Simulation summary

## wurtzite GaN with Zn on 25% of the cation sites and Ge on 25% of the cation sites, stress-free, one quasi-random Ga24Zn12Ge12N48 cell
r2SCAN+rVV10 results
remark: not checked against measurements
thickness-mode electromechanical coupling coefficient kt²: 1.3 %